HfCoAl₅ (space group P4/mmm), neutral Co-on-Al antisite defect (Co_Al) (12-fold site), 28-atom cell by r2SCAN meta-GGA → average outward displacement of the defect's nearest neighbors -0.074 Å, largest displacement magnitude among host-lattice atoms 0.144 Å